First-principles data

According to PBE0@PBE, sodium telluride(111) (Fm3̄m) (4.1 Å film) has an ionization potential of 5.06 eV.